Crystal  Symmetry  System  Method  Remark  Result
reactant complex of the gas-phase abstraction Cu(P(CH3)3)(acac) + OH → Cu(P(CH2)(CH3)2)(acac) + H2O  -  doublet; acac: acetylacetonate  ωB97M-V//ωB97X-D3(BJ)  not checked against measurements  enthalpy relative to the separated reactants at 298 K -191.9 kJ/mol
diamond(100)-(2×1), with one H on each dimer atom  -  recoil ejection of H from the surface, T = 0 K, cell area A = 1.01 nm², E<sub>recoil</sub> = 4.908 eV, outward and ⊥ surface, outermost H bound to 1 surface C, single trajectory  r²SCAN molecular dynamics  -  potential energy gain after 1.88 fs 1.71 eV; potential energy gain after 4.46 fs 3.51 eV; potential energy gain after 8.46 fs 4.24 eV; potential energy gain after 14.17 fs 4.46 eV
α-cristobalite SiO2(101) with 4.9 single silanols per nm²  -  band of the antisymmetric deformation of CH3 bonded to O (4 modes per cell) at the reacting site after the step O-Hf(OMe)3* → O-HfH(OMe)2* + H2C=O (earlier: Hf(OMe)4 monomer binds at O-H and loses OMe as MeOH), 1.6 nm² cell  PBEsol  such values missed their lab check in r2SCAN+rVV10; another conformer than in r2SCAN+rVV10; the product may have lower forms  intensity-weighted band center in the harmonic approximation 1424 cm^-1
HfZrO4  Pc  Au on Hf's site, polar orthorhombic phase, Hf and Zr in alternate (001) planes, charge 0, spin 1/2, about C1 symmetry, nucleus: O with 2 Zr at 2.07 to 2.16 Å and 1 Hf at 2.12 Å, 4.45 Å from the atom with the most spin  r²SCAN on HSE06 geometries  in a test radical the isotropic part was over 25% off the all-electron value  isotropic hyperfine parameter a for ¹⁷O -20.9 MHz; A<sub>dip</sub>(¹⁷O) (A∥ = A<sub>iso</sub> + 2A_dip) -9.03 MHz
cubic TaC (tantalum carbide)  Fm-3m  vacancy-assisted Sb migration, substituting for C, as a complex with a vacant C site  RPBE on r²SCAN geometries  not checked against measurements; activation energies built on it missed their lab check  activation energy for migration in three dimensions 3.61 eV; maximum saddle-point energy of the dopant-moving jumps, with the lowest dopant–vacancy pair as zero 3.49 eV
dissociation of adsorbed N<sub>2</sub>O into adsorbed NO and N on CO-precovered Mo(110) (10.7 CO per nm²)  -  A = 1.12 nm²  harmonic transition-state theory on RPBE//rev-vdW-DF2  the barrier may be too high, as the path starts above the reactants' lowest state  log10 of the backward rate constant in site⁻¹ s⁻¹ at 300 °C and unit coverages 0.2
amorphous Ga-Zn-O with Ga:Zn = 1:2  -  O atom (bonded to 1 Ga and 3 Zn; 3.15 Å from the defect) (the lower in coupling of 2 such) at an O vacancy (charge 0; the missing O was bonded to 1 Ga and 3 Zn; nearest metals Zn at 1.4 Å, Zn at 1.8 Å, Zn at 1.8 Å, Ga at 3.2 Å and Zn at 3.2 Å)  LAK on r²SCAN geometries  such values missed their lab check; a learned potential made the glass; includes a lasting rearrangement of the glass; the sign means little, as η is near 1  ¹⁷O quadrupolar coupling constant C_Q 2.76 MHz
otherwise H-covered Si(001)-2×1  -  reaction Ga(CH3)2* + H* → GaCH3* + CH4(g) (elimination from an adsorbed fragment; the group's CH3 leaves with the other site's H, and its Ga atom bonds to that site) at neighbouring atoms of two dimers in one row (Si-Ga(CH3)2 and Si-H), 2.36 nm² cell  r²SCAN+rVV10  -  ΔZPE of the activation barrier -0.04 eV; ZPE change from reactants to separated products 0.05 eV
HfSiO4  I41/amd  Ti on Hf's site next to a vacancy of Hf, charge -1, spin 1/2, about C1 symmetry, nucleus: Hf with 8 O at 1.97 to 2.36 Å, 2.36 Å from the atom with the most spin  PBEsol on HSE06 geometries  this charge is never the stable one  integrated spin magnetization in the atom's Voronoi volume -0.007 electrons
the reaction Ru(C6H6)(tmm)* → Ru(cyclo[CCHCHCHCHCH])(tmm)* + H* on Ru(0001) precovered with 7.5 NH per nm²  -  1.59 nm² cell, tmm: trimethylenemethane  RPBE//rev-vdW-DF2  the layer has a lower arrangement that the search missed; the barrier may be too high, as the path starts above the reactants' lowest state; any barrier to entering the layer is left out  transition-state energy relative to the gas-phase reactant 1.71 eV
amorphous In-Zn-O with In:Zn = 1:1  -  O atom (bonded to 3 In and 1 Zn; 3.67 Å from the defect) at an O vacancy (charge +2; the missing O was bonded to 2 In and 2 Zn; nearest metals Zn at 2.4 Å, In at 2.5 Å, Zn at 2.7 Å, In at 2.8 Å and Zn at 2.9 Å)  r²SCAN  not checked against measurements; a learned potential made the glass; without the cell's charged background, about 0.2 eV higher per unit of positive charge; with the core hole its sign may differ  O 1s binding energy shift without final-state effects, relative to the O average in the defect-free film 0.76 eV; initial-state ΔBE(O 1s) vs. the same atom without the defect 0.28 eV
sapphire (alumina)  -  interstitial Ta (Ta<sub>i</sub>), defect charge 0, electron spin 1/2, point symmetry ~C1  PBEsol on HSE06 geometries  -  total spin population on the Al atoms 0.09 electrons; total spin population on the O atoms 0.28 electrons; total spin population on the Ta atoms 0.63 electrons